When the reaction O-Mn(C5H5)* + H2O + H2O → O-Mn(OH)* + CpH + H2O (co-reactant's ligand exchange; following O-H* + MnCp2 → O-Mn(C5H5)* + CpH; the grafted Mn is bonded to one O and one OH of the surface) on α-cristobalite SiO2(101) surface with a single-silanol density of 4.9 nm⁻² (1.63 nm² simulation cell) is calculated with r²SCAN+rVV10 (remark: the reference surface isn't in its lowest form; the reference surface relaxed to a lower form), the H-O distance at the transition state (a bond that the reaction forms) is 1.11 Å, the H-C distance at the transition state (a bond that the reaction forms) is 1.39 Å, the Mn-O distance at the transition state (a bond that the reaction forms) is 2.04 Å, the O-H distance at the transition state (a bond that the reaction breaks, shorter of two) is 1.25 Å, the O-H distance at the transition state (a bond that the reaction breaks, longer of two) is 1.33 Å and the Mn-C distance at the transition state (a bond that the reaction breaks, shortest of 5) is 2.31 Å.